1. Hf₄AlC₃ [P6₃/mmc, #194], point defect Hᵢ⁰, 48-atom supercell, referenced to the pure elements: r²SCAN ΔE_f -0.40 eV
2. (101̄0)-oriented SrLa₂Cu₆ surface [P6/mmm, #191], 12.8 Å slab: HSE theoretical bandgap 0.00 eV
3. LaTi₂Zn₉ [R3̄m, #166]: r²SCAN electronic density of states near the Fermi level (within about 0.4 eV) 0.390 states/eV per atom, spin polarization near E_F -9.02 %, maximum site-projected spin moment 1.232 Bohr magnetons
4. (112̄0)-oriented Co₃Cu₂Al₂ surface [R3m, #160], 5.2 Å slab: GGA-PBEsol γ_surf 1.78 J/m2
5. MgHfIr2 [Fm-3m]: r²SCAN ΔH_f -0.96 eV/atom
6. Ge-III, point defect Rh(Ge) (site 2 of 2), sublattice concentration 1/24: HSE (remark: doubtful: it includes the strain energy of another functional's geometry) substitution energy 0.89 eV
7. InGaSSe [R3m]: PET-OMat-S+D3(BJ) (machine-learned potential) bulk modulus K 31 GPa
8. (100)-oriented LaRhSn₂ surface [Cmcm, #63], 6.8 Å slab: r²SCAN electronic density of states near the Fermi level (within about 0.2 eV) 0.810 states/eV per atom